Calculated properties

metathesis reaction WO(CH3)F3 + Al(CH3)3 → WO(CH3)2F2 + Al(CH3)2F in the gas phase | transition-state theory with Eckart tunneling on ωB97M-V//ωB97X-D3(BJ) (ωB97X-V for some structures) (remark: not checked against measurements; overstated, as the saddle lies below the reactants) | log10 of the reaction probability per collision (100 °C, high-pressure limit): -0.1 | log10 of the reaction probability per collision (200 °C, high-pressure limit): -1.0 | log10 of the reaction probability per collision (300 °C, high-pressure limit): -1.8 | log10 of the reaction probability per collision (400 °C, high-pressure limit): -2.4
the reaction SiH3CH3* → SiH2CH3* + H* on Ru/Si-terminated CsCl-type RuSi(110) precovered with 13.4 O per nm², 0.97 nm² cell | harmonic transition-state theory on r2SCAN+rVV10//rev-vdW-DF2 (remark: the same calculation in rev-vdW-DF2 missed its lab check on clean surfaces' barriers; the layer has a lower arrangement that the search missed; the surface itself rearranges; counts from the reactant's rearranged layer; the top may be too high, as its layer is in a higher form than the reactant's; may include a further rebuilding of the surface; the barrier may be too low, as DFT didn't follow the whole path) | log10 of the reaction probability per collision from the gas (300 °C, if the layer doesn't block it): -13.2
chlorine substituting for oxygen in amorphous indium gallium zinc oxide (In:Ga:Zn = 3:2:1), at an O site originally bonded to Ga at 1.88 Å, Ga at 1.89 Å, In at 2.25 Å, In at 2.29 Å | DD-PBE0 (remark: a learned potential made the glass; not checked against measurements; one site in one model; one of its charges may have a lower form; includes a lasting rearrangement of the glass) | transition level below conduction band (+1/-1): -0.25 eV
reaction COH* → OH* + C* on Si-terminated HfSi(210) (axes b < c < a) | harmonic transition-state theory on rev-vdW-DF2 (remark: this method missed its lab check on barriers) | log10 of the forward rate constant in s⁻¹ (200 °C): 6.9 | log10 of the forward rate constant in s⁻¹ (300 °C): 8.0 | log10 of the forward rate constant in s⁻¹ (400 °C): 8.8
HfZrO4 (Pc, #7), carbon substitutional on oxygen (CO), on the O site with 2 Hf + 2 Zr neighbours at a mean 2.19 Å, net spin 1 μB at charge +5 and 0 μB at charge +4 | DD-r2SCAN (remark: it has rearranged away from the named sites; one charge is never the lowest (negative U); an unsure charge correction; a lower structure may be missing; the host also self-traps holes; such values missed their lab check) | vertical emission energy if radiative (hole capture at charge +4): 0.56 eV | vertical photoionization energy (hole release from charge +5): 3.80 eV
hexagonal La2O3 (P-3m1, #164), complex formed by a lanthanum vacancy and a nitrogen substitutional on oxygen (VLa–NO), charge +2, at a 4-fold site of O, C1 symmetry | PBEsol at r2SCAN's lattice | mean distance from N to 2 O neighbours (for the defect's N): 1.266 Å
zinc-blende CdS (F-43m), Sr on Cd's site | DD-RSH-CAM (remark: a charge may not be stable) | transition level above valence band (+2/0): 0.29 eV | transition level below conduction band (+2/0): 2.39 eV
single interstitial In atom in a-Ni50Ta50, relaxed from the largest voids, mean over sites | PBEsol on r2SCAN geometries (remark: the same calculation in r2SCAN missed its lab check; a learned potential made the glass; single hops understate the barrier to diffusion) | barrier of the easiest single hop: 1.82 eV
elementary step Si2Cl6* → SiCl2SiCl3* + Cl* on the Si termination of NbSi2(10-12) at 5.2 nm⁻² I precoverage, 1.53 nm² cell | rev-vdW-DF2 (remark: DFT didn't follow the whole path) | Si-Cl distance in the transition state (breaking bond): 2.17 Å | magnitude of the transition state's imaginary frequency (rigid slab): 26 cm-1 | net Bader charge on the adsorbate in the transition state: -0.49 e | zero-point correction to the forward barrier: -0.02 eV
3R-MoS2 (R3m, #160), iridium substitutional on molybdenum (IrMo) | HSE06 (remark: a charge may not be stable) | lowest stable charge: -2 e
CuAl2 (I4/mcm, #140), random distribution of Mg on the Al sublattice, 6.2 per 100 lattice sites, or 9% of the Al sites | PBEsol | shortest distance from Mg to the nearest Mg: 2.88 Å | shortest distance from Mg to the nearest Cu: 2.58 Å | shortest distance from Mg to the nearest Al: 2.83 Å | shortest distance from Cu to the nearest Cu: 2.38 Å | shortest distance from Cu to the nearest Al: 2.47 Å | shortest distance from Al to the nearest Al: 2.68 Å
a free-standing (111) film of 6 cation layers cut from polar orthorhombic (Pca21) Hf0.5Zr0.5O2, polar axis c, Hf and Zr in alternate planes, with 1 × (OH⁻ added on the positive face and H⁺ added on the negative face), doped with 1 Si for Hf per 45 Å² cell, dopants in the outermost cation layer at the polarization's negative face | PBEsol on r2SCAN+rVV10 geometries (remark: not checked against measurements; includes a lasting rearrangement of the host) | solution energy (taking up α-cristobalite and giving off monoclinic HfO2): 0.558 eV per Si
bond scission in adsorbed CH3CH(CH2)NC(CH2)NCH(CH3)CH3 yielding CH3CH(CH3)NC(CH2)NCH(CH2)CH2* + H* on the Ni/Si termination of NiSi(010) (Miller indices for b < a < c) | rev-vdW-DF2 (remark: this method missed its lab check; the surface itself rearranges) | activation barrier from the adsorbed reactant: 1.05 eV
a-HfO2 on a-SiO2, O atom (bonded to 4 Hf at 2.06 to 2.65 Å; 2.5 Å from the defect's centre; 5.2 Å into the amorphous HfO2 from the interface) at interstitial H (charge +1; 4.0 Å into the amorphous HfO2 from the interface) in a stack | HSE06 ΔSCF (remark: atoms' shifts narrowly missed their lab check; one small model of the interface; includes a wider rearrangement of the stack) | core-level O 1s binding-energy shift (relative to the same atom without the defect): -0.07 eV
zinc-blende InAs (F-43m, #216), interstitial boron atom (B_i), charge +1, no free-carrier scattering | HSE06 (partly with r2SCAN force constants) + T-matrix and Boltzmann transport (remark: the same calculation in r2SCAN missed its lab check on dopants that give free carriers; the defect's scattering is probably a little low; from a small supercell, whose images affect the defect strongly) | lattice thermal conductivity at 300 K (1e17 defects/cm³): 27.1 W/(m K) | lattice thermal conductivity at 300 K (1e18 defects/cm³): 25.9 W/(m K) | lattice thermal conductivity at 300 K (1e19 defects/cm³): 20.5 W/(m K) | lattice thermal conductivity at 300 K (1e20 defects/cm³): 11.8 W/(m K) | lattice thermal conductivity at 300 K (1e21 defects/cm³): 5.40 W/(m K)
Sn-alloyed polar Pca2₁ ZrO2 with Sn on 6.25% of cation sites, (001) film at 0% biaxial strain, one quasi-random Zr30Sn2O64 cell, uniform polarization reversal with the polar and spacer layers swapping roles | PBEsol (remark: not checked against measurements) | switching barrier: 38.5 meV per formula unit | energy of the reversed state relative to the start, with the dopants left in place: 0.0 meV per formula unit | spontaneous polarization (half the charge switched along c): 52.2 μC/cm²